| Crystal | Symmetry | Case | Functional | Remark | Result |
|---|---|---|---|---|---|
| Sc3In3Al2N8 | P2/m | uniaxial strain ∥ [010]: -2% | PET-OMAD-S (machine-learned potential) | - | energy relative to the unstrained cell 4.663 meV/atom; uniaxial stress, positive in tension -6.912 GPa |
| MgNi5 | Cmmm | - | optB88-vdW | - | net magnetic moment 0.31 μB/atom |
| Zr2Ag | Immm | - | HSE06 | - | calculated band gap 0.00 eV |
| MoMn3Ge2C2 | P3m1 | - | HSE06 | doubtful: the cell isn't fully relaxed | calculated band gap 0.00 eV |